Calculated properties

formula	symmetry	case	theory	remark	result
TeSe2	C2/m	+2% uniaxial strain along [001]	rVV10	-	volume 28.6 Å³/atom
ordered Zr0.5Ti0.5B2	P6/mmm, #191	1:1 superlattice	r²SCAN+SOC	-	density of states within about 0.4 eV of the Fermi level 0.126 states/eV per atom; Drude plasma energy (mean over directions) 4.044 eV; Drude plasma energy (in the basal plane) 4.210 eV; Drude plasma energy (along c) 3.689 eV; resistivity times mean free path, ρλ (mean over directions) 22.94 10⁻¹⁶ Ω m²; resistivity times mean free path, ρλ (in the basal plane) 20.56 10⁻¹⁶ Ω m²
KAuO2	C2/m, #12	-	GGA-PBEsol	without LO-TO splitting	highest zone-center phonon frequency 586 cm-1
Pd2AgGa	I4/mmm, #139	-	GGA-PBEsol	-	elastic constant C13 153.4 GPa; elastic constant C33 196.8 GPa; elastic constant C44 64.18 GPa; Poisson's ratio (Hill average) 0.427